First-principles data

vdW-DF-C09 run on Ir3Cu4Al3 [P2/m], (100) face, 5.6 Å film finished: computed band gap = 0.0 eV
r2SCAN run on NiAl3 [Pnma], (001) surface, 4.8 Å film finished: density of states within about 0.2 eV of the Fermi level = 0.314 states/eV per atom